First-principles data

CHf2NTi2 in Cmmm / optB88-vdW / V/N: 14.2 A^3/atom
Ba2BiO5Sb in P21 / GGA-PBEsol / V/N: 17.8 A^3/atom
Al2LaMgPt2 in P-3m1 / mBEEF / V/N: 19.4 A^3/atom
AlGaNP in Pmm2 / GGA-PBEsol / V/N: 15.1 A^3/atom
Ag3Al in Pm-3m / PET-OMat-S (machine-learned potential) / V/N: 17.1 A^3/atom
CdIn2SnAs4 in I-42m / HISS+SOC / V/N: 27.8 A^3/atom
Al9CuRu2 in P-3m1 / DFT-LDA / V/N: 14.0 A^3/atom
CrF6Y in Fm-3m / PET-OMat-S (machine-learned potential) / V/N: 17.5 A^3/atom